DFT results

| compound | symmetry | system | method | result |
|---|---|---|---|---|
| Ni2AlO4(100) surface | No. 227 | - | r2SCAN | E_surf 1.20 J/m2 |
| Cs3Cd2NbS6 | No. 15 | - | r²SCAN+rVV10 | D_calc 3.84 g/cm^3; cohesive energy 3.70 eV atom⁻¹ |
| Zr3C | No. 8 | treated as non-magnetic | r2SCAN | formation energy from the elements -0.54 eV atom⁻¹ |
| TiSi2N4 | No. 62 | - | r2SCAN | calculated minimum direct energy gap 1.79 eV |
| BaHg2(AsO4)2 | C2/m | - | AFQMC on cohesion (against r²SCAN) | auxiliary-field quantum Monte Carlo correction to the cohesive energy 0.01 eV atom⁻¹ |
| NiRhAl2 | P4/mmm | (110) surface, no spin | r2SCAN | E_surf 1.80 J/m2 |
| Cd6GaCr16GeAsS31 | No. 8 | - | r2SCAN | D_calc 4.16 g/cm^3; formation energy with respect to competing phases 24 meV atom⁻¹; cohesive energy 3.87 eV atom⁻¹ |
| Fe2Co13 | P-1 | - | r2SCAN | V/N 10.9 A^3/atom |